Calculated properties

| Crystal | Space group | Case | Theory | Remark | Result |
|---|---|---|---|---|---|
| Au-Cu compound AuCu | I4_1/amd | (101) face, 10.3 Å film | PET-OMAD-S (machine-learned potential) | - | surface formation energy 1.61 J/m2 |
| NdNi2GeSb | P4/nmm | - | SevenNet-l3i5 (machine-learned potential) | - | cell volume per atom 18.4 Å³ per atom |
| CeCuOTe | P4/nmm | (100) surface, 12.1 Å film | optPBE-vdW | doubtful: it includes the strain energy of another functional's geometry | surface formation energy 0.78 J/m2 |
| Ag-Cu compound AgCu19 | P-1 | point defect v_Cu^{0} (site 3 of 10), 40-atom cell | SOGGA11 | - | N(E) within ~0.4 eV of EF 0.305 states/eV per atom |